Within r2SCAN shifted to the HSE06 gap+SOC, monoclinic BiAl(PO4)2 (#12) is found to have a direct-transition absorption onset at α = 1 × 10⁴ cm⁻¹ of 4.61 eV, a calculated onset–gap separation (E_onset − E_gap) of 0.23 eV, a direct-transition absorption onset at α = 10 × 10⁴ cm⁻¹ of 4.79 eV, an optical absorption coefficient for vertical transitions at a wavelength of 589 nm of 0.00 per μm and an ideal solar cell efficiency for a 0.5 μm thick absorber with direct absorption only of 0.0 %.

orthorhombic NdSeCl (#62) was studied in r2SCAN+rVV10 shifted to the HSE06 gap (remark: 4f levels left out), where its direct-transition absorption onset at α = 1 × 10⁴ cm⁻¹ equals 3.19 eV, its calculated onset–gap separation (E_onset − E_gap) equals 0.17 eV, its direct-transition absorption onset at α = 10 × 10⁴ cm⁻¹ equals 3.60 eV, its optical absorption coefficient for vertical transitions at a wavelength of 589 nm equals 0.00 per μm and its ideal solar cell efficiency for a 0.5 μm thick absorber with direct absorption only equals 2.6 %.

monoclinic CsKMgBr4 (#11) was studied in r2SCAN+rVV10 shifted to the HSE06 gap, where its direct-transition absorption onset at α = 1 × 10⁴ cm⁻¹ equals 5.66 eV, its calculated onset–gap separation (E_onset − E_gap) equals 0.26 eV, its direct-transition absorption onset at α = 10 × 10⁴ cm⁻¹ equals 6.51 eV, its optical absorption coefficient for vertical transitions at a wavelength of 589 nm equals 0.00 per μm and its ideal solar cell efficiency for a 0.5 μm thick absorber with direct absorption only equals 0.0 %.

monoclinic NaAg(CN)2 (#15) was studied in r2SCAN shifted to the HSE06 gap, where its direct-transition absorption onset at α = 1 × 10⁴ cm⁻¹ equals 3.90 eV, its calculated onset–gap separation (E_onset − E_gap) equals 0.20 eV, its direct-transition absorption onset at α = 10 × 10⁴ cm⁻¹ equals 3.96 eV, its optical absorption coefficient for vertical transitions at a wavelength of 589 nm equals 0.00 per μm and its ideal solar cell efficiency for a 0.5 μm thick absorber with direct absorption only equals 0.1 %.

monoclinic KAmHfZrO6 (#8) was studied in r2SCAN shifted to the HSE06 gap, where its direct-transition absorption onset at α = 1 × 10⁴ cm⁻¹ equals 3.26 eV, its calculated onset–gap separation (E_onset − E_gap) equals 0.00 eV, its direct-transition absorption onset at α = 10 × 10⁴ cm⁻¹ equals 6.20 eV, its optical absorption coefficient for vertical transitions at a wavelength of 589 nm equals 0.00 per μm and its ideal solar cell efficiency for a 0.5 μm thick absorber with direct absorption only equals 1.9 %.

Within r2SCAN shifted to the HSE06 gap, Li6Te2S (I4/mmm) is found to have a direct-transition absorption onset at α = 1 × 10⁴ cm⁻¹ of 3.77 eV, a calculated onset–gap separation (E_onset − E_gap) of 0.53 eV, a direct-transition absorption onset at α = 10 × 10⁴ cm⁻¹ of 4.85 eV, an optical absorption coefficient for vertical transitions at a wavelength of 589 nm of 0.00 per μm and an ideal solar cell efficiency for a 0.5 μm thick absorber with direct absorption only of 0.5 %.

BiScV2O8 (P-3m1) was studied in r2SCAN shifted to the HSE06 gap+SOC, where its direct-transition absorption onset at α = 1 × 10⁴ cm⁻¹ equals 3.74 eV, its calculated onset–gap separation (E_onset − E_gap) equals 0.25 eV, its direct-transition absorption onset at α = 10 × 10⁴ cm⁻¹ equals 3.89 eV, its optical absorption coefficient for vertical transitions at a wavelength of 589 nm equals 0.00 per μm and its ideal solar cell efficiency for a 0.5 μm thick absorber with direct absorption only equals 0.4 %.

orthorhombic LaMnGaO5 (#55) was studied in r2SCAN+U shifted to the HSE06 gap, where its direct-transition absorption onset at α = 1 × 10⁴ cm⁻¹ equals 3.34 eV, its calculated onset–gap separation (E_onset − E_gap) equals 0.04 eV, its direct-transition absorption onset at α = 10 × 10⁴ cm⁻¹ equals 3.89 eV, its optical absorption coefficient for vertical transitions at a wavelength of 589 nm equals 0.00 per μm and its ideal solar cell efficiency for a 0.5 μm thick absorber with direct absorption only equals 1.8 %.